First-principles data

cesium hydride (100) (Fm-3m)/lanthanum oxide (110) (Ia-3) junction | r2SCAN+rVV10 | work of separation W_sep 0.595 J m⁻² | shortest nearest-neighbor distance across the interface 2.50 angstrom | interface dipole potential -0.586 eV
a-Si0.8Ta0.2O2.1/4H-SiC interface | r2SCAN with hybrid band edges (remark: a learned potential made the glass) | valence band offset (VBO, barrier for holes from 4H-SiC into Si0.8Ta0.2O2.1) 3.19 eV
a-SiO2/iridium interface | r2SCAN with HSE06 band edges (remark: a learned potential made the glass; doubtful) | Schottky barrier to the valence band 4.35 eV
NdGa2(10-11) (P6/mmm)/tungsten carbide (10-11) (P-6m2) junction | r2SCAN+rVV10 | work of separation W_sep 3.51 J m⁻² | shortest nearest-neighbor distance across the interface 2.21 angstrom | contact potential -0.343 eV
Zn0.75Cd0.25S0.8125Te0.1875/Zn0.625Cd0.0625Mg0.3125S0.4375Se0.5625 heterojunction grown on GaAs(001) | HSE06+SOC | conduction band discontinuity ΔE_c (positive if higher in Zn0.625Cd0.0625Mg0.3125S0.4375Se0.5625) 0.288 eV | valence band discontinuity ΔE_v (positive if higher in Zn0.75Cd0.25S0.8125Te0.1875) 0.465 eV | calculated band gap E_g of Zn0.75Cd0.25S0.8125Te0.1875 2.12 eV | calculated band gap E_g of Zn0.625Cd0.0625Mg0.3125S0.4375Se0.5625 2.87 eV
lanthanum aluminate (01-12) (R-3c)/bismuth vanadate (010) (C2/c) junction | r2SCAN+rVV10 | shortest nearest-neighbor distance across the interface 2.09 angstrom
Pm-3m TmMg(100) on Pm-3m NiAl(110) | r2SCAN+rVV10 | work of separation W_sep 2.75 J m⁻² | shortest nearest-neighbor distance across the interface 2.59 angstrom | contact potential -1.75 eV
CdZnTe2(100) (P-4m2) [zincblende (110)]/iron monosilicide (110) (P2_13) junction | r2SCAN+rVV10 | work of separation W_sep 1.61 J m⁻² | shortest nearest-neighbor distance across the interface 2.45 angstrom | interface dipole potential -0.973 eV
SrNb4O6(001) (P4/mmm)/platinum manganese (001) (P4/mmm) junction | r2SCAN+rVV10 | work of separation W_sep 1.87 J m⁻² | shortest nearest-neighbor distance across the interface 2.14 angstrom | contact potential -1.71 eV
LaRh(010) (Cmcm)/strontium oxide (100) (Fm-3m) junction | r2SCAN+rVV10 (remark: this method failed a lab check: work of separation) | work of separation W_sep 0.705 J m⁻²
lithium bromide (100) (Fm-3m)/magnesium selenide (100) (Fm-3m) junction | r2SCAN+rVV10 | work of separation W_sep 0.693 J m⁻² | shortest nearest-neighbor distance across the interface 2.66 angstrom | interface dipole potential -0.543 eV
Fm-3m Pb(110) on Fd-3m CoCr2O4(110) | r2SCAN+rVV10 (remark: this method failed a lab check: work of separation) | work of separation W_sep 1.20 J m⁻²